r²SCAN+rVV10 run on orthorhombic PtInTe (Pbca) finished: formation energy = -0.5 eV/atom
hybrid DFT (HSE06) run on monoclinic Ge₅P₁₂Se₅ (Pm) finished: calculated VBM–CBM gap = 0.7 eV